At the r²SCAN+rVV10 level, Mg4Rh8Al3Si (Pm-3m) (remark: doubtful) shows a density of states within about 0.4 eV of the Fermi level of 0.244 states/eV per atom.